First-principles data

WAlO4 (space group C2/m), substitutional Mg on the W site (MgW), 16.7% Mg substitution
functional: r2SCAN
a: 9.111 Å
b-axis length: 5.784 Å
length of lattice vector c: 4.553 Å
average distance from the impurity site to the 6 nearest atoms: 2.059 Å
change in average atomic volume: 0.951 %

NaGeCl3 (space group R3c), neutral Cl monovacancy (VCl), 30-atom host supercell, chemical potentials taken from the elemental phases
functional: r2SCAN
defect formation enthalpy ΔHf: 3.25 eV

La2BiTe (space group I4_1/amd), (101) face, 11.6 Å thin film
functional: LDA
average DOS within approximately ±0.2 eV of the Fermi level: 0.484 states/eV per atom

CaTiIr2Ge (space group I-4m2)
functional: PET-OMAD-S (machine-learned potential)
incompressibility: 138 GPa

Sc4Ag2CuAl (space group R-3m), (11-20) surface, 11.8 Å film
functional: r2SCAN+D3(BJ)-ATM
electron work function: 3.74 eV

MgCd2HgS4 (space group Pm), neutral Hg monovacancy (VHg), 32-atom host supercell, chemical potentials taken from the elemental phases
functional: WC
remark: doubtful: it includes the strain energy of another functional's geometry
defect formation enthalpy ΔHf: 3.79 eV

BaPtNiAl5 (space group Imm2)
functional: WC
average DOS within approximately ±0.2 eV of the Fermi level: 0.322 states/eV per atom

TiNi2Ga (space group P4/mmm), neutral Ga-on-Ni antisite (GaNi), supercell of 32 atoms
functional: vdW-DF2
average DOS within approximately ±0.4 eV of the Fermi level: 0.754 states/eV per atom

Tl2PtCl4Br2 (space group I4/mmm), (101) face, 17.1 Å thin film
functional: HISS
calculated minimum vertical band gap: 3.292 eV

HfIrCoZn (space group F-43m)
functional: PET-OMat-S (machine-learned potential)
mean atomic volume: 14.8 Å^3/atom

In3SbTe2 (indium antimony telluride) (space group P-3m1)
functional: HSE06
average DOS within approximately ±0.4 eV of the Fermi level: 0.278 states/eV per atom

Pb4Zr3TiO12 (PZT 75/25) (space group Cm), substitutional S on the O site (SO) (site 2 of 7), 4.17% S substitution
functional: Hartree-Fock
calculated widest DOS gap near the Fermi level EF: 9.250 eV
calculated energy separation between the highest filled and lowest empty states: 9.250 eV

PdPtGe (space group I-4m2), (100) face, 9.9 Å thin film
functional: r2SCAN
electron work function: 4.94 eV

Hf3Zr6N (space group Cmc2_1)
functional: HSE06
calculated band-gap energy: 0.00 eV

Nb3VW3 (space group Cm)
functional: PBEsol
mean atomic volume: 16.0 Å^3/atom

PdNi3 (space group C2/m), (010) face, 7.7 Å thin film
functional: MEAM (force field)
surface energy σ: 1.83 J/m^2